Simulation summary

Compound	Space group	System	Theory	Remark	Result
orthorhombic BiW	Cmce	-	r2SCAN+rVV10	-	mean atomic volume 24 A^3/atom
monoclinic ordered Ba₀.₅Ca₀.₅SnSb₂	Cm	-	r²SCAN	-	ρ_calc 5.48 g cm⁻³; formation energy with respect to competing phases 39 meV/atom; cohesion energy 3.19 eV/atom; density of states at the Fermi level 0.12 per eV per atom
Ti2O3(NO3)2	C2/m	-	r2SCAN+U+rVV10	-	ρ_calc 2.51 g cm⁻³
KNaTiF6	P63/mmc	-	r²SCAN	-	total magnetic moment per atom 0.0 μB/atom
MnP-type NiGe (001)	-	nonmagnetic calculation	r²SCAN	-	surface formation energy 1.5 J m-2
tetragonal Co₂CuO₄	I4₁/amd	-	HSE06	-	largest atom-resolved magnetic moment 0.75 μ_B; μ0M 0.00 T; energy gain of the FM state over the most stable alternative spin configuration -5 meV per magnetic atom
Ta17CrC9	P3m1	-	r²SCAN	-	ρ_calc 14.57 g cm⁻³; formation energy with respect to competing phases 36 meV/atom; cohesion energy 8.32 eV/atom; density of states at the Fermi level 0.22 per eV per atom
hexagonal Fe₄WNb (0001)	P6₃mc	-	r²SCAN	-	surface formation energy 2.8 J m-2
trigonal Ir₅Ni₅Ba₇Rb₃O₃₀	P3m1	-	r²SCAN	the magnetic order is undecided	total magnetic moment per atom 0.4 μB/atom
tetragonal InWBa₃P₄	I4/mcm	-	r²SCAN	-	largest atom-resolved magnetic moment 0.23 μ_B; μ0M 0.04 T; magnitude of the spin polarisation P at the Fermi energy 62 %
rhombohedral ordered Mg₀.₅Zn₀.₅MoN₂	R3m	-	HSE06	-	calculated minimum vertical gap between the valence and conduction bands 1.61 eV
Co3Ga2Al2	R-3m	-	r²SCAN	-	ρ_calc 6.81 g cm⁻³; formation energy with respect to competing phases 92 meV/atom; cohesion energy 4.17 eV/atom; density of states at the Fermi level 0.46 per eV per atom
cubic Zn₃NiMgLi₃P₄	P4̄3m	-	r²SCAN	-	ρ_calc 3.83 g cm⁻³; formation energy with respect to competing phases 119 meV/atom; cohesion energy 2.97 eV/atom; density of states at the Fermi level 0.35 per eV per atom
orthorhombic Ni₂Fe (031)	Immm	-	r²SCAN	-	work function Φ 4.9 eV
Ca4MgIr3O14	R-3m	-	r²SCAN	-	E_f -1.9 eV/atom
monoclinic RuCaSb₂Te₆	P2/m	-	r²SCAN	-	mean atomic volume 32 A^3/atom